Computed values

1. Hf₅Ru₆Zn (space group Immm): r2SCAN meta-GGA imaginary part of the interband dielectric function at 0.5 eV 45, imaginary part of the interband dielectric function at 0.75 eV 24, imaginary part of the interband dielectric function at 1 eV 18, imaginary part of the interband dielectric function at 1.25 eV 16, imaginary part of the interband dielectric function at 1.5 eV 19, imaginary part of the interband dielectric function at 2 eV 20
2. CsNdSnS₄ (space group P2₁/m): r2SCAN+rVV10 shifted to the HSE06 gap (remark: 4f levels left out) optical absorption edge at 1 μm⁻¹ (direct transitions only) 3.49 eV, calculated blueshift of the absorption onset from the bandgap 0.45 eV, optical absorption edge at 10 μm⁻¹ (direct transitions only) 4.06 eV, direct optical absorption coefficient α at λ = 589 nm 0.00 per μm, photovoltaic efficiency limit of a 0.5 μm film from direct optical transitions 1.5 %